Simulation summary

Q: What does PET-OMat-S (machine-learned potential) give for CsK5Cl6 in C2/m?
A: The shear modulus (Hill average) is 8.14 GPa, the Young's modulus (Hill average) is 20.65 GPa and the Poisson's ratio (Hill average) is 0.268.

Task: estimate the PET-OMAD-S (machine-learned potential) result for a Ta substitutional on W (Ta_W) (site 2 of 3) in monoclinic WMoSi₄ in P2 (1 in 6).
Answer: substitution energy -0.4 eV

Q: What does r2SCAN give for a (001)-oriented tetragonal HZO surface in P4̄2₁m (12.9 Å film)?
A: The ionization energy is 5.9 eV.

Q: What does PBEsol give for a Cd substitutional on Al (Cd_Al) (6-fold site) in monoclinic InGaAl₂O₆ in Cm (1 in 6)?
A: The substitution energy is 6.4 eV.

Task: estimate the r2SCAN result for a 2D sheet of hexagonal bismuth telluride chloride in P6₃mc (2 layers) (remark: doubtful).
Answer: electron affinity 3.9 eV

Experimentally, CuInSe2 (I-42d) has a formation enthalpy of -200 kJ/mol.
Task: estimate the r2SCAN result for chalcopyrite CuInSe2 in I-42d (remark: doubtful: it includes the strain energy of another functional's geometry).
Answer: energy of formation -0.6 eV/atom

Q: What does PET-MAD-S 1.6 (machine-learned potential) give for In4P3N in P-43m?
A: The shear modulus (Hill average) is 29.62 GPa, the Young's modulus (Hill average) is 78.89 GPa, the energy of mixing from InP and InN in the F-43m structure is 95.28 meV/atom, the Poisson's ratio (Hill average) is 0.332, the Vickers hardness (empirical estimate) is 4.473 GPa and the longitudinal speed of sound in a polycrystal is 4.775 km/s.

Task: estimate the PBE result for a Na substitutional on Li (Na_Li) in tetragonal LiTi₂O₄ in I4₁/amd (1 in 4).
Answer: density of states within about 0.4 eV of the Fermi level 0.357 states/eV per atom

Q: What does PBEsol give for a (112̄0)-oriented hexagonal Cs₂GeCS surface in P6̄m2 (3.6 Å film)?
A: The mean distance to the nearest neighbour is 2.740 Å, the distance between the film's outermost nuclei is 2.844 Å and the shortest distance between two atoms is 1.819 Å.

Q: What does PBEsol give for a (001)-oriented monoclinic Ni₃Al₄ surface in C2/m (13.6 Å film)?
A: The mean distance to the nearest neighbour is 2.379 Å, the distance between the film's outermost nuclei is 11.92 Å and the shortest distance between two atoms is 2.333 Å.

Task: estimate the r2SCAN+rVV10 result for a (112̄0)-oriented hexagonal WMoN₂ surface in P6̄m2 (8.5 Å film) (remark: doubtful: it includes the strain energy of another functional's geometry).
Answer: surface energy 2.3 J/m2

As measured, SnSb (B1, Fm-3m) has a density of 6.94 g/cm³.
Q: What does PBE give for SnSb in P4/mmm?
A: The lattice constant a is 3.079 Å, the lattice constant c is 6.216 Å, the density is 6.778 g/cm³, the mean distance to the nearest neighbour is 3.079 Å and the shortest distance between two atoms is 3.079 Å.

Q: What does revTPSS give for a (110) film of YScN2 (about 10 Å thick ({100} on the underlying cubic axes), with In for the outermost Y)?
A: The ionization energy is 4.1 eV.

Task: estimate the LDA result for a (010)-oriented orthorhombic NbWMo surface in Fmm2 (6.7 Å film).
Answer: work function 4.9 eV

Q: What does PBE+rVV10L give for a (112̄0)-oriented rhombohedral Pb₄SnSe₃Te₂ surface in R3m (8.9 Å film)?
A: The ionization energy is 4.7 eV.

Q: What does PBEsol give for a Cu substitutional on Co (Cu_Co) (next to 4 Fe and 8 Ni) in orthorhombic MnFe₂Co₄Ni₅ in Pmmm (25% Cu)?
A: The lattice constant a is 3.449 Å, the lattice constant b is 3.535 Å, the lattice constant c is 10.51 Å, the mean distance from the doped site to its 12 nearest neighbours is 2.491 Å and the change in volume per atom is 1.042 %.

Q: What does PBEsol give for neutral interstitial Pb (Pbᵢ) in B1 lead(II) selenide (32-atom cell)?
A: The largest shift of a host atom is 0.473 Å.

Q: What does MACE-MPA-0 (machine-learned potential) give for tetragonal NbNiAl₂ in I4̄m2?
A: The elastic constant C44 is 48.21 GPa.

Q: What does SevenNet-0 (machine-learned potential) give for a (101̄0)-oriented trigonal Mn₃FeTe₄ surface in P3̄m1 (10.6 Å film)?
A: The surface energy is 0.4 J/m2.

Q: What does PBEsol give for an As substitutional on Se (As_Se) in chalcopyrite copper gallium selenide in I4̄2d (under +1.2% of biaxial strain in the (001) plane, 6.25% As)?
A: The lattice constant a is 5.657 Å, the lattice constant c is 10.97 Å, the mean distance from the doped site to its 4 nearest neighbours is 2.380 Å and the change in volume per atom is 0.127 %.

Task: estimate the PBEsol result for the neutral Se vacancy (V_Se) (site 6 of 6) in monoclinic Cd₃HgZnSe₅ in Cm (40-atom cell) (remark: doubtful: it relaxed to a cell whose proportions differ from the given one's by over 8%).
Answer: computed widest gap near the Fermi level 0.929 eV and computed gap between filled and empty levels 0.929 eV

Task: estimate the LDA result for the neutral Sb vacancy (V_Sb) in rhombohedral GeBiSbTe₄ in R3m (28-atom cell, from the pure elements).
Answer: defect formation energy 1.0 eV

Q: What does LDA give for a (010)-oriented orthorhombic auric oxide surface in Fdd2 (9.6 Å film)?
A: The ionization energy is 6.9 eV.

Task: estimate the PBE result for a (112̄0)-oriented trigonal InGa₂As₃ surface in P3m1 (8.3 Å film).
Answer: computed band gap 1.0 eV